Relaxed structures from a DFT study of an ordered monolayer of the phosphonic acid C12H11O3P (R-PO(OH)2 → RPO3H* + ½ H2, R = biphenyl-4-yl) on bare Pt(111)

They can include metastable forms, forms that only their symmetry keeps from distorting, and reference structures, such as a clean host or a free molecule. Many lattices were held, and may come from another functional. Learned potentials proposed many of the starting structures, and made any amorphous part.

A slab (24 C, 20 H, 6 O, 2 P and 24 Pt atoms), relaxed in rev-vdW-DF2 with the first 12 atoms held:
76
Lattice="-8.3268 0 0 0 -4.8075 0 0 0 36" pbc="T T F"
Pt -5.551 -3.205 1
Pt -2.776 -3.205 1
Pt 0 -3.205 1
Pt -6.939 -0.801 1
Pt -4.163 -0.801 1
Pt -1.388 -0.801 1
Pt -6.939 -4.006 3.266
Pt -4.163 -4.006 3.266
Pt -1.388 -4.006 3.266
Pt -5.551 -1.603 3.266
Pt -2.776 -1.603 3.266
Pt 0 -1.603 3.266
Pt -0.973 -2.669 5.58
Pt -6.514 -2.649 5.58
Pt -3.724 -2.636 5.584
Pt -5.133 -0.263 5.579
Pt -7.888 -0.23 5.58
Pt -2.351 -0.248 5.585
Pt -7.296 -3.815 7.92
Pt -4.503 -3.789 7.882
Pt -1.725 -3.798 7.935
Pt -5.885 -1.392 7.923
Pt -3.127 -1.408 7.934
Pt -0.34 -1.389 7.878
O -7.331 -3.663 10.09
O -5.865 -1.509 10.141
O -3.157 -1.26 10.115
O -1.703 -3.924 10.161
O -4.815 -3.828 10.421
H -0.869 -2.426 10.433
H -5.041 -0.006 10.418
O -0.641 -1.441 10.469
P -6.132 -2.919 10.666
P -1.948 -0.528 10.697
C -6.328 -2.828 12.448
H -7.659 -4.53 12.526
H -3.425 -3.514 12.464
C -2.128 -0.438 12.484
H -5.02 -1.116 12.694
H -0.852 -2.154 12.846
C -2.928 -4.262 13.086
C -7.136 -3.765 13.106
C -5.656 -1.851 13.195
C -1.489 -1.388 13.293
C -3.076 -4.233 14.474
C -7.262 -3.726 14.494
C -5.798 -1.81 14.581
C -1.653 -1.36 14.675
H -3.697 -3.457 14.928
H -7.895 -4.463 14.994
H -5.279 -1.035 15.148
C -6.595 -2.751 15.251
H -1.152 -2.114 15.285
C -2.44 -0.376 15.288
C -6.721 -2.729 16.737
H -8.027 -1.004 16.798
C -2.575 -0.344 16.772
H -3.887 -2.063 16.871
H -5.428 -4.439 17.037
H -1.264 -3.448 17.035
C -7.509 -1.766 17.383
C -3.364 -1.292 17.44
C -1.897 -4.187 17.531
C -6.054 -3.683 17.518
C -7.643 -1.769 18.772
C -3.489 -1.263 18.83
C -2.01 -4.167 18.922
C -6.173 -3.676 18.909
H -8.274 -1.016 19.248
H -4.117 -2.007 19.324
H -5.642 -4.43 19.493
H -1.47 -3.407 19.489
C -6.975 -2.724 19.54
C -2.81 -0.297 19.575
H -7.078 -2.725 20.628
H -2.904 -0.277 20.665

A slab (24 C, 20 H, 6 O, 2 P and 24 Pt atoms), relaxed in rev-vdW-DF2 with the first 12 atoms held:
76
Lattice="-8.3268 0 0 0 -4.8075 0 0 0 36" pbc="T T F"
Pt -5.551 -3.205 1
Pt -2.776 -3.205 1
Pt 0 -3.205 1
Pt -6.939 -0.801 1
Pt -4.163 -0.801 1
Pt -1.388 -0.801 1
Pt -6.939 -4.006 3.266
Pt -4.163 -4.006 3.266
Pt -1.388 -4.006 3.266
Pt -5.551 -1.603 3.266
Pt -2.776 -1.603 3.266
Pt 0 -1.603 3.266
Pt -5.54 -4.353 5.574
Pt -2.787 -4.365 5.564
Pt 0 -4.353 5.558
Pt -6.935 -1.95 5.582
Pt -4.169 -1.952 5.603
Pt -1.382 -1.957 5.591
Pt -6.954 -4.424 7.884
Pt -4.17 -4.447 7.917
Pt -1.372 -4.435 7.883
Pt -2.771 -2.055 7.925
Pt -5.537 -2.035 7.94
Pt -0.013 -2.013 7.917
O -4.171 -4.386 10.149
O -8.258 -1.876 10.087
O -2.681 -2.229 10.198
O -5.665 -2.088 10.174
O -6.795 -4.603 10.307
O -1.644 -4.543 10.33
H -5.823 -4.305 10.353
H -1.834 -0.727 10.384
P -6.928 -1.377 10.643
P -2.944 -3.645 10.689
C -7.049 -1.413 12.434
H -0.051 -4.508 12.508
C -3.015 -3.673 12.48
H -4.309 -0.6 12.552
H -5.749 -3.12 12.686
H -1.69 -1.978 12.73
C -3.76 -4.664 13.136
C -7.846 -0.46 13.09
C -2.289 -2.742 13.233
C -6.37 -2.376 13.188
C -3.796 -4.701 14.529
C -7.941 -0.467 14.48
C -2.341 -2.78 14.625
C -6.478 -2.382 14.578
H -0.229 -4.52 14.978
H -4.387 -0.667 15.028
H -5.942 -3.141 15.153
H -1.786 -2.035 15.2
C -7.254 -1.425 15.244
C -3.098 -3.754 15.293
C -7.341 -1.422 16.732
C -3.169 -3.778 16.781
H -0.324 -3.141 16.841
H -4.493 -2.07 16.918
H -6.033 -4.521 16.983
H -1.854 -0.677 17.002
C -8.111 -2.379 17.407
C -2.469 -4.742 17.518
C -3.944 -2.835 17.472
C -6.646 -0.465 17.486
C -8.2 -2.37 18.8
C -2.539 -4.762 18.912
C -4.025 -2.863 18.865
C -6.721 -0.466 18.88
H -0.489 -3.12 19.3
H -6.168 -4.519 19.444
H -4.641 -2.121 19.378
C -7.503 -1.414 19.541
H -1.982 -0.715 19.462
C -3.32 -3.825 19.589
H -7.572 -1.408 20.632
H -3.377 -3.845 20.681

A slab (24 C, 20 H, 6 O, 2 P and 24 Pt atoms), relaxed in rev-vdW-DF2 with the first 12 atoms held:
76
Lattice="-8.3268 0 0 0 -4.8075 0 0 0 36" pbc="T T F"
Pt -5.551 -3.205 1
Pt -2.776 -3.205 1
Pt 0 -3.205 1
Pt -6.939 -0.801 1
Pt -4.163 -0.801 1
Pt -1.388 -0.801 1
Pt -6.939 -4.006 3.266
Pt -4.163 -4.006 3.266
Pt -1.388 -4.006 3.266
Pt -5.551 -1.603 3.266
Pt -2.776 -1.603 3.266
Pt 0 -1.603 3.266
Pt -6.94 -2.027 5.534
Pt -5.545 -4.42 5.592
Pt -2.775 -4.392 5.587
Pt -0.006 -4.422 5.593
Pt -4.148 -2 5.572
Pt -1.402 -2.001 5.576
Pt -6.94 -4.557 7.939
Pt -4.195 -4.502 7.918
Pt -1.357 -4.508 7.925
Pt -8.314 -2.129 7.881
Pt -5.563 -2.123 7.874
Pt -2.774 -2.08 7.916
O -4.063 -4.493 10.116
O -1.494 -4.51 10.137
O -2.782 -1.921 10.052
O -6.939 -4.737 10.209
H -4.857 -3.124 10.388
H -0.687 -3.145 10.376
O -8.209 -2.5 10.441
O -5.668 -2.492 10.472
P -2.789 -0.459 10.553
P -6.935 -3.371 10.846
C -2.831 -0.602 12.348
H -1.534 -2.337 12.415
H -4.151 -3.721 12.628
C -6.961 -3.407 12.639
H -5.693 -1.656 12.826
H -8.256 -0.326 12.772
C -2.12 -1.624 12.999
C -3.592 -4.521 13.116
C -7.719 -4.361 13.328
C -6.279 -2.412 13.357
C -2.159 -1.737 14.389
C -3.63 -4.64 14.504
C -7.769 -4.335 14.722
C -6.346 -2.388 14.748
H -1.593 -2.536 14.877
H -4.23 -3.935 15.082
C -2.909 -0.838 15.162
H -0.022 -0.288 15.249
H -5.809 -1.609 15.294
C -7.08 -3.354 15.452
C -2.922 -0.91 16.651
H -4.228 -2.633 16.772
H -1.628 -4.001 16.893
C -7.106 -3.351 16.942
H -0.112 -1.652 17.109
H -5.769 -0.237 17.134
C -3.661 -1.887 17.332
C -2.203 -4.777 17.403
C -7.857 -2.403 17.649
C -6.369 -4.301 17.664
C -3.69 -1.917 18.727
C -2.213 -0.012 18.798
C -7.881 -2.412 19.045
C -6.386 -4.304 19.06
H -4.284 -2.682 19.232
H -1.639 -4.079 19.358
C -2.963 -0.982 19.464
H -0.151 -1.665 19.572
H -5.805 -0.248 19.598
C -7.146 -3.363 19.755
H -2.977 -1.011 20.557
H -7.166 -3.369 20.848

A slab (24 C, 20 H, 6 O, 2 P and 28 Pt atoms), relaxed in rev-vdW-DF2 with the first 14 atoms held:
80
Lattice="-9.7146 -2.4037 0 0 -4.8075 0 0 0 36" pbc="T T F"
Pt -6.939 -5.609 1
Pt -4.163 -5.609 1
Pt -8.327 -3.205 1
Pt -5.551 -3.205 1
Pt -2.776 -3.205 1
Pt 0 -3.205 1
Pt -1.388 -0.801 1
Pt -8.327 -6.41 3.266
Pt -6.939 -4.006 3.266
Pt -4.163 -4.006 3.266
Pt -1.388 -4.006 3.266
Pt -5.551 -1.603 3.266
Pt -2.776 -1.603 3.266
Pt 0 -1.603 3.266
Pt -5.591 -4.831 5.513
Pt -6.985 -2.408 5.534
Pt -4.191 -2.426 5.513
Pt -1.425 -2.407 5.543
Pt -8.347 -4.815 5.593
Pt -2.789 -4.803 5.579
Pt -0.029 -0.033 5.558
Pt -4.289 -5.663 7.793
Pt -5.646 -3.266 7.787
Pt -0.111 -3.258 7.808
Pt -7.028 -5.674 7.893
Pt -8.438 -3.272 7.897
Pt -2.912 -3.271 7.877
Pt -1.503 -0.853 7.891
O -8.483 -3.064 10.009
O -3.142 -2.951 9.981
O -1.523 -0.915 10.036
O -6.797 -5.877 10.121
H -6.345 -4.378 10.564
H -0.993 -4.143 10.71
P -7.295 -2.403 10.718
P -2.026 -2.204 10.726
O -6.068 -3.422 10.769
O -0.829 -3.205 11.034
H -3.838 -4.894 11.274
C -3.546 -5.325 12.237
C -2.652 -1.6 12.29
C -7.797 -2.084 12.41
H -9.268 -3.671 12.504
H -6.427 -5.237 12.639
C -8.799 -2.839 13.037
C -7.194 -5.845 13.117
H -4.709 -3.907 13.312
C -4.036 -4.762 13.409
C -2.272 -2.109 13.538
H -1.565 -2.942 13.596
C -9.196 -2.53 14.337
C -7.599 -5.539 14.411
C -3.673 -5.259 14.677
C -2.779 -1.542 14.708
H -0.253 -0.737 14.81
H -7.15 -4.678 14.909
H -5.335 -3.064 14.94
C -8.623 -6.264 15.044
H -2.453 -1.965 15.66
C -4.215 -4.658 15.922
C -5.069 -3.534 15.889
H -1.375 -4.308 16.17
C -9.109 -5.851 16.382
C -0.701 -3.737 16.815
H -7.268 -4.857 16.946
H -6.267 -2.13 16.991
C -5.596 -2.989 17.057
C -3.915 -5.198 17.188
C -8.29 -5.096 17.241
H -3.257 -1.256 17.277
C -1.169 -3.269 18.044
C -5.282 -3.538 18.302
H -2.191 -3.498 18.349
C -4.442 -4.65 18.358
C -8.758 -4.624 18.465
C -0.347 -2.504 18.874
H -8.101 -4.023 19.098
H -5.692 -3.101 19.216
H -4.185 -5.098 19.322
H -0.723 -2.129 19.829

A slab (24 C, 20 H, 6 O, 2 P and 28 Pt atoms), relaxed in rev-vdW-DF2 with the first 14 atoms held:
80
Lattice="-5.5512 -4.8075 0 1.3878 -7.2112 0 0 0 36" pbc="T T F"
Pt -4.163 -10.416 1
Pt -2.776 -8.012 1
Pt 0 -8.012 1
Pt -4.163 -5.609 1
Pt -1.388 -5.609 1
Pt -2.776 -3.205 1
Pt 0 -3.205 1
Pt -4.163 -8.814 3.266
Pt -1.388 -8.814 3.266
Pt -2.776 -6.41 3.266
Pt 0 -6.41 3.266
Pt -4.163 -4.006 3.266
Pt -1.388 -4.006 3.266
Pt 0 -1.603 3.266
Pt -4.127 -7.227 5.532
Pt -1.379 -7.236 5.547
Pt -2.768 -4.788 5.541
Pt 0.012 -4.824 5.521
Pt -1.382 -2.411 5.546
Pt -2.778 -9.637 5.595
Pt -0.006 -0.017 5.568
Pt -4.122 -5.658 7.83
Pt -1.373 -5.655 7.798
Pt 0.029 -3.245 7.795
Pt -4.147 -10.45 7.881
Pt 0.072 -8.057 7.874
Pt -2.764 -8.032 7.87
Pt -2.729 -3.293 7.9
O -4.286 -10.552 9.975
O -2.567 -8.061 10.042
O -0.005 -8.121 9.99
O -2.696 -3.116 10.101
P -1.281 -8.813 10.508
H -1.728 -4.304 10.529
H -3.961 -8.087 10.591
O -1.197 -5.14 10.809
O 0.63 -3.459 10.937
P 0.362 -5.02 10.952
H -4.361 -4.266 11.952
C -1.244 -8.744 12.303
H -0.698 -2.497 12.348
H -3.119 -7.687 12.606
C 0.763 -5.67 12.569
C -3.609 -11.203 12.799
C -1.53 -2.116 12.944
C -2.264 -8.172 13.082
H -1.01 -4.812 13.467
C -0.065 -5.33 13.647
C -4.639 -4.336 14.102
H -3.705 -4.882 14.277
C -1.478 -2.18 14.331
C -2.199 -8.236 14.474
H -0.602 -2.622 14.814
C 0.31 -5.661 14.942
C -1.123 -8.866 15.124
H -3.019 -7.822 15.068
C -4.047 -11.164 15.197
H -0.349 -5.415 15.779
H -4.369 -6.271 16.151
C -3.693 -11.491 16.593
C -1.033 -8.97 16.594
H -1.653 -3.778 16.554
C -4.543 -5.529 16.936
H -1.792 -6.983 16.987
C -1.908 -2.926 17.189
H -4.333 -9.574 17.371
C -1.408 -7.907 17.43
C -3.945 -10.566 17.623
C -4.29 -5.856 18.269
H -3.907 -6.849 18.519
C -1.759 -3.022 18.569
C -1.25 -7.999 18.813
C -3.677 -10.885 18.951
H -1.372 -3.945 19.01
C -4.55 -4.93 19.28
H -1.517 -7.147 19.445
C -2.115 -1.947 19.387
H -3.862 -10.146 19.734
H -4.356 -5.188 20.324
H -1.987 -2.014 20.47

A slab (24 C, 20 H, 6 O, 2 P and 28 Pt atoms), relaxed in rev-vdW-DF2 with the first 14 atoms held:
80
Lattice="-5.5512 -4.8075 0 1.3878 -7.2112 0 0 0 36" pbc="T T F"
Pt -4.163 -10.416 1
Pt -2.776 -8.012 1
Pt 0 -8.012 1
Pt -4.163 -5.609 1
Pt -1.388 -5.609 1
Pt -2.776 -3.205 1
Pt 0 -3.205 1
Pt -4.163 -8.814 3.266
Pt -1.388 -8.814 3.266
Pt -2.776 -6.41 3.266
Pt 0 -6.41 3.266
Pt -4.163 -4.006 3.266
Pt -1.388 -4.006 3.266
Pt 0 -1.603 3.266
Pt -4.151 -11.616 5.564
Pt -2.777 -9.205 5.579
Pt -4.167 -6.807 5.622
Pt -1.414 -6.8 5.567
Pt -2.796 -4.4 5.55
Pt 0.033 -4.41 5.559
Pt -1.374 -2.006 5.592
Pt -4.227 -9.376 7.917
Pt -1.363 -9.392 7.894
Pt -0.023 -6.975 7.878
Pt -4.155 -4.578 7.885
Pt -1.394 -4.59 7.862
Pt -2.755 -7.001 7.956
Pt -0.029 -2.144 7.976
O -4.015 -4.671 10.043
O -4.22 -9.352 10.127
O -2.679 -7.221 10.166
O 0.007 -1.992 10.182
O -1.676 -9.534 10.303
H -3.347 -3.311 10.305
H 0.724 -5.949 10.567
P -2.971 -8.624 10.668
O 0.477 -6.919 10.761
P -5.157 -5.444 10.75
H -2.775 -4.482 12.16
C -3.045 -8.701 12.458
C -4.624 -5.574 12.459
H 0.617 -4.954 12.58
H -1.166 -7.652 12.665
C -3.433 -4.964 12.886
C -4.079 -9.367 13.135
H -0.785 -1.941 13.07
C -1.958 -8.198 13.188
C 0.117 -1.417 13.399
C -3.082 -4.978 14.233
C -4.012 -9.543 14.516
C -1.894 -8.389 14.563
H -2.163 -4.476 14.551
C -5.077 -6.231 14.743
H 0.743 -5.286 15.026
H -1.047 -7.982 15.122
C -3.902 -5.601 15.188
C -2.915 -9.068 15.254
H -0.144 -1.969 15.462
H -1.421 -5.91 16.254
C -3.535 -5.644 16.618
C -2.827 -9.247 16.718
H -2.087 -2.425 16.716
C -2.199 -5.818 17.017
H 0.616 -4.097 17.076
C -1.59 -9.505 17.336
H -0.013 -0.57 17.329
C -3.966 -9.131 17.532
C -4.522 -5.553 17.615
C -1.864 -5.934 18.365
C -1.492 -9.628 18.719
H -0.823 -6.105 18.65
C -3.866 -9.248 18.918
C -4.185 -5.651 18.963
H -1.91 -2.635 19.175
C -2.857 -5.855 19.343
C -2.63 -9.495 19.517
H 0.792 -4.318 19.537
H -4.966 -5.563 19.723
H -2.596 -5.951 20.399
H -2.554 -9.587 20.603

A slab (12 C, 10 H, 3 O, 1 P and 16 Pt atoms), relaxed in rev-vdW-DF2 with the first 8 atoms held:
42
Lattice="-5.5512 0 0 0 -4.8075 0 0 0 36" pbc="T T F"
Pt -2.776 -3.205 1
Pt 0 -3.205 1
Pt -4.163 -0.801 1
Pt -1.388 -0.801 1
Pt -4.163 -4.006 3.266
Pt -1.388 -4.006 3.266
Pt -2.776 -1.603 3.266
Pt 0 -1.603 3.266
Pt -4.116 -2.457 5.524
Pt -5.511 -0.055 5.527
Pt -1.359 -2.434 5.609
Pt -2.721 -0.029 5.551
Pt -5.4 -3.329 7.82
Pt -4.036 -0.929 7.807
Pt -2.655 -3.341 7.918
Pt -1.227 -0.945 7.904
O -1.034 -0.61 9.994
O -2.774 -3.471 10.101
P -2.174 -4.737 10.769
H -3.114 -1.918 10.756
O -3.317 -0.986 11.087
H -0.176 -2.753 11.332
C -1.512 -4.157 12.323
C -0.534 -3.147 12.29
H -4.906 -1.766 13.419
C -0.06 -2.599 13.477
C -1.96 -4.643 13.557
H -2.696 -0.642 13.58
C -1.466 -4.103 14.74
C -0.534 -3.048 14.727
H -3.762 -1.683 15.26
H -1.805 -4.514 15.693
C -0.132 -2.378 15.984
C -4.474 -1.666 16.089
H -1.955 -2.89 17.038
C -0.994 -2.374 17.096
C -4.162 -0.951 17.245
H -3.221 -0.399 17.305
C -0.675 -1.672 18.256
C -5.037 -0.945 18.334
H -1.374 -1.676 19.097
H -4.795 -0.372 19.232

A slab (12 C, 10 H, 3 O, 1 P and 16 Pt atoms), relaxed in rev-vdW-DF2 with the first 8 atoms held:
42
Lattice="-5.5512 0 0 0 -4.8075 0 0 0 36" pbc="T T F"
Pt -2.776 -3.205 1
Pt 0 -3.205 1
Pt -4.163 -0.801 1
Pt -1.388 -0.801 1
Pt -4.163 -4.006 3.266
Pt -1.388 -4.006 3.266
Pt -2.776 -1.603 3.266
Pt 0 -1.603 3.266
Pt -4.089 -2.474 5.52
Pt -5.483 -0.076 5.535
Pt -2.691 -0.047 5.544
Pt -1.326 -2.452 5.617
Pt -5.299 -3.385 7.831
Pt -3.937 -0.986 7.808
Pt -2.544 -3.392 7.905
Pt -1.122 -0.997 7.927
O -2.734 -3.541 10.062
O -0.973 -0.662 10.059
H -3.122 -2.027 10.622
P -2.194 -0.029 10.733
O -3.379 -1.077 10.861
H -5.466 -3.375 11.83
C -1.798 -4.296 12.392
C -0.637 -3.542 12.636
H -3.639 -0.258 13.228
C -2.737 -4.478 13.417
C -0.422 -2.986 13.897
H -5.074 -2.39 14.077
C -2.527 -3.89 14.66
C -1.371 -3.139 14.923
H -3.262 -4.028 15.454
H -3.102 -1.505 16.194
C -1.192 -2.508 16.253
H -4.824 -3.412 16.648
C -2.196 -1.679 16.778
C -0.041 -2.731 17.021
C -2.035 -1.057 18.016
C -5.441 -2.133 18.273
H -2.814 -0.388 18.392
C -0.88 -1.283 18.769
H -4.544 -2.335 18.862
H -0.753 -0.797 19.739

A slab (12 C, 10 H, 3 O, 1 P and 16 Pt atoms), relaxed in rev-vdW-DF2 with the first 8 atoms held:
42
Lattice="2.7756 4.8075 0 -2.7756 4.8075 0 0 0 36" pbc="T T F"
Pt 0 1.603 1
Pt -1.388 4.006 1
Pt 1.388 4.006 1
Pt 0 6.41 1
Pt 0 3.205 3.266
Pt -1.388 5.609 3.266
Pt 1.388 5.609 3.266
Pt 0 8.012 3.266
Pt -2.767 4.799 5.542
Pt -0.002 4.796 5.534
Pt -1.393 7.189 5.541
Pt -1.375 2.405 5.58
Pt 1.372 3.955 7.797
Pt -0.022 6.362 7.821
Pt -0.031 1.553 7.902
Pt -1.398 3.946 7.907
O -0.006 1.482 10.016
O -1.258 4.18 10.024
H 1.425 3.708 10.256
P -2.367 4.983 10.727
O 1.923 4.051 11.046
H -0.013 4.24 12.22
C -1.795 5.455 12.352
H -0.675 1.988 12.758
C -0.576 4.953 12.819
C 0.281 1.595 13.116
C -0.052 5.415 14.022
C 0.815 2.052 14.32
H 0.923 5.054 14.35
C -0.714 6.392 14.777
H 0.257 2.781 14.914
H 2.402 4.193 15.414
C -0.077 6.941 15.995
C 0.007 8.329 16.185
H 0.444 5.015 16.831
C 0.496 6.098 16.962
C -2.156 4.052 17.319
H -2.089 5.135 17.437
C 1.099 6.628 18.103
C -1.614 3.204 18.287
H 1.522 5.954 18.852
H -1.134 3.62 19.176

A slab (12 C, 10 H, 3 O, 1 P and 16 Pt atoms), relaxed in rev-vdW-DF2 with the first 8 atoms held:
42
Lattice="-5.5512 0 0 0 -4.8075 0 0 0 36" pbc="T T F"
Pt -2.776 -3.205 1
Pt 0 -3.205 1
Pt -4.163 -0.801 1
Pt -1.388 -0.801 1
Pt -4.163 -4.006 3.266
Pt -1.388 -4.006 3.266
Pt -2.776 -1.603 3.266
Pt 0 -1.603 3.266
Pt -4.043 -2.513 5.544
Pt -1.253 -2.476 5.547
Pt -2.648 -0.093 5.524
Pt -5.43 -0.084 5.621
Pt -2.402 -3.47 7.828
Pt -3.764 -1.061 7.843
Pt -5.138 -3.481 7.937
Pt -1.006 -1.068 7.913
O -5.015 -3.165 10.08
O -1.186 -1.189 10.082
H -1.643 -4.484 10.574
P -0.684 -2.507 10.725
O -1.914 -3.525 10.753
C -0.322 -2.07 12.425
H -3.961 -3.076 12.534
H -2.17 -0.942 12.606
C -4.696 -2.469 13.073
C -1.257 -1.275 13.107
C -4.469 -2.083 14.397
C -1.02 -0.899 14.422
H -3.554 -2.402 14.904
H -1.734 -0.252 14.937
C -5.405 -1.3 15.092
H -3.326 -4.694 16.14
C -5.205 -0.883 16.502
C -4.076 -0.146 16.889
H -1.508 -1.762 17.185
C -0.627 -1.181 17.47
C -3.929 -4.508 18.203
H -3.051 -3.918 18.479
C -0.473 -0.751 18.788
C -4.902 -0.004 19.158
H -1.237 -0.999 19.529
H -4.79 -4.461 20.186
